First-principles data

Calculations on an ordered monolayer of the alcohol C4H10O (R-OH → RO* + ½ H2, R = butyl) on bare (111)-oriented iridium surface with r2SCAN+rVV10 on rev-vdW-DF2 geometries (remark: not checked against measurements; a thicker slab probably binds a little more strongly; a small difference, which magnifies errors) yield an energy change per molecule added on taking the packing density from 3.93 to 4.49 per nm² (negative if energy is released) of -0.3 eV and an energy change per molecule added on taking the packing density from 4.49 to 5.24 per nm² (negative if energy is released) of -0.4 eV.

With rev-vdW-DF2, we obtain for an ordered monolayer of the carboxylic acid C11H5F17O2 (R-COOH → RCOO* + ½ H2, R = 1H,1H,2H,2H-perfluorodecyl) on bare (110)-oriented copper surface (remark: not checked against measurements; a thicker slab binds a little more weakly; a small difference, which magnifies errors) an energy change per molecule added on taking the packing density from 2.79 to 3.19 per nm² (negative if energy is released) of -1.4 eV and an energy change per molecule added on taking the packing density from 3.19 to 3.72 per nm² (negative if energy is released) of -1.7 eV.

With BEEF-vdW on rev-vdW-DF2 geometries, we obtain for an ordered monolayer of the carboxylic acid C5H10O2 (R-COOH → RCOO* + H*, R = butyl, H* on a surface anion) on bare rutile SnO$_{2}$(110) (remark: not checked against measurements; sensitive to the slab's thickness; a small difference, which magnifies errors; at one density or more, not every molecule is bonded to the surface; at one density or more, protons moved, so the layer isn't quite the equation's product) an energy change per molecule added on taking the packing density from 3.11 to 4.66 per nm² (negative if energy is released) of -0.7 eV.

Calculations on an ordered monolayer of the amine C18H39N (R-NH2 → RNH2*, R = octadecyl) on bare (111)-oriented palladium surface with optB88-vdW on rev-vdW-DF2 geometries (remark: not checked against measurements; r2SCAN+rVV10's magnetism here may be an artefact; a small difference, which magnifies errors) yield an energy change per molecule added on taking the packing density from 3.81 to 4.36 per nm² (negative if energy is released) of -2.2 eV and an energy change per molecule added on taking the packing density from 4.36 to 5.09 per nm² (negative if energy is released) of -1.6 eV.

Calculations on an ordered monolayer of the carboxylic acid C5H10O2 (R-COOH → RCOO* + H*, R = butyl, H* on a surface anion) on bare tetragonal SrTiO3(001), SrO-ended with optB88-vdW on rev-vdW-DF2 geometries (remark: not checked against measurements; a small difference, which magnifies errors) yield an energy change per molecule added on taking the packing density from 3.30 to 4.95 per nm² (negative if energy is released) of -1.9 eV.

With optB88-vdW on rev-vdW-DF2 geometries, we obtain for an ordered monolayer of the phosphonic acid C18H39O3P (R-PO(OH)2 → RPO3H* + ½ H2, R = octadecyl) on bare (0001)-oriented ruthenium surface (remark: not checked against measurements; a small difference, which magnifies errors) an energy change per molecule added on taking the packing density from 3.17 to 3.97 per nm² (negative if energy is released) of -4.8 eV and an energy change per molecule added on taking the packing density from 3.97 to 4.54 per nm² (negative if energy is released) of -4.6 eV.

With r2SCAN+rVV10 on rev-vdW-DF2 geometries, we obtain for an ordered monolayer of the carboxylic acid C12H22O2 (R-COOH → RCOO* + ½ H2, R = undec-10-enyl) on pristine (110) face of NiAl (remark: not checked against measurements; a small difference, which magnifies errors) an energy change per molecule added on taking the packing density from 3.46 to 4.33 per nm² (negative if energy is released) of -2.6 eV.

With optB88-vdW on rev-vdW-DF2 geometries, we obtain for an ordered monolayer of the alcohol C18H38O (R-OH → RO* + ½ H2, R = octadecyl) on bare (111)-oriented gold surface (remark: not checked against measurements; without the herringbone reconstruction; a small difference, which magnifies errors) an energy change per molecule added on taking the packing density from 3.92 to 4.58 per nm² (negative if energy is released) of -1.7 eV and an energy change per molecule added on taking the packing density from 4.58 to 5.49 per nm² (negative if energy is released) of -1.1 eV.

With optB88-vdW on rev-vdW-DF2 geometries, we obtain for an ordered monolayer of the phosphonic acid C12H11O3P (R-PO(OH)2 → RPO3H* + ½ H2, R = biphenyl-4-yl) on bare (110)-oriented tantalum surface (remark: not checked against measurements; a small difference, which magnifies errors) an energy change per molecule added on taking the packing density from 3.72 to 4.35 per nm² (negative if energy is released) of -3.6 eV.

With optB88-vdW on rev-vdW-DF2 geometries, we obtain for an ordered monolayer of the alkyne C14H26 (R-C≡CH → RCC* + ½ H2, R = dodecyl) on bare Al(111) (remark: not checked against measurements; a thicker slab binds a little more weakly; a small difference, which magnifies errors) an energy change per molecule added on taking the packing density from 3.63 to 4.15 per nm² (negative if energy is released) of -1.9 eV and an energy change per molecule added on taking the packing density from 4.15 to 4.84 per nm² (negative if energy is released) of -1.8 eV.

With optB88-vdW on rev-vdW-DF2 geometries, we obtain for an ordered monolayer of the phosphonic acid C18H39O3P (R-PO(OH)2 → RPO3* + H2, R = octadecyl) on bare (111)-oriented silver surface (remark: not checked against measurements; a small difference, which magnifies errors) an energy change per molecule added on taking the packing density from 3.47 to 3.97 per nm² (negative if energy is released) of -0.5 eV and an energy change per molecule added on taking the packing density from 3.97 to 4.63 per nm² (negative if energy is released) of -1.5 eV.

Calculations on an ordered monolayer of the phosphonic acid C12H27O3P (R-PO(OH)2 → RPO3H* + ½ H2, R = dodecyl) on bare (0001)-oriented titanium surface with BEEF-vdW on rev-vdW-DF2 geometries (remark: not checked against measurements; r2SCAN+rVV10's magnetism here may be an artefact; a small difference, which magnifies errors; at one density or more, a packing that reacted further is lower, so the layer may not last; at one density or more, without spin, though the layer may be magnetic) yield an energy change per molecule added on taking the packing density from 3.37 to 3.85 per nm² (negative if energy is released) of -3.0 eV.